Calculated properties

According to LDA, NaGaBi (space group C2/m) has a DOS near EF (about ±0.2 eV) of 0.128 states/eV per atom.
At the AM05 level, Ni2InCuSn4 (space group P-3m1) shows a DOS near EF (about ±0.2 eV) of 0.428 states/eV per atom.
According to r²SCAN, Y2FeO4 (space group I4/mmm) (4 GPa) (remark: doubtful: the k-mesh, or the interpolation on it, may be too coarse) has a DOS near EF (about ±0.2 eV) of 0.241 states/eV per atom, a degree of spin polarisation around EF of -49.69 % and a maximum local spin moment of 3.070 μB.
According to WC, Hf4N3 (space group R-3m) (biaxially strained by +3% in the (0001) plane, cell otherwise fixed) has a DOS near EF (about ±0.2 eV) of 0.373 states/eV per atom.
According to r2SCAN+rVV10, SbAl4PAs4 (space group Imm2) (8 GPa) has a DOS near EF (about ±0.2 eV) of 0.287 states/eV per atom.
At the HSE06 level, Zr2AgNi3In2 (space group P-4m2) (-3% uniaxial strain parallel to [001]) shows a DOS near EF (about ±0.2 eV) of 0.455 states/eV per atom and a longitudinal stress in uniaxial tension (+) or compression (−) of -2.598 GPa.
At the r²SCAN level, Ta5Au (space group C2/m) shows a DOS near EF (about ±0.2 eV) of 0.744 states/eV per atom.
According to r2SCAN+rVV10, Ta6PtAl (space group Pm-3) (with the lattice vectors of V6PtAl) has a DOS near EF (about ±0.2 eV) of 1.050 states/eV per atom.
According to GGA-PBEsol, Ir2CoNiAl4 (space group P4/mmm) has a DOS near EF (about ±0.2 eV) of 0.391 states/eV per atom.
At the LDA level, ReCl6 (space group P-31m) ((0001) biaxial strain, ε = -2%) shows a DOS near EF (about ±0.2 eV) of 0.729 states/eV per atom and a maximum local spin moment of 0.001 μB.
According to rSCAN, RuNi3SiGe (space group P-6m2) has a DOS near EF (about ±0.2 eV) of 0.609 states/eV per atom.
At the vdW-DF3-opt1 level, Tl2WBr6 (space group Fm-3m) ((111) biaxial strain, ε = -1%) shows a DOS near EF (about ±0.2 eV) of 0.983 states/eV per atom, a strain energy of 0.911 meV atom⁻¹ and an avg. in-plane stress (+ = tension) of -0.547 GPa.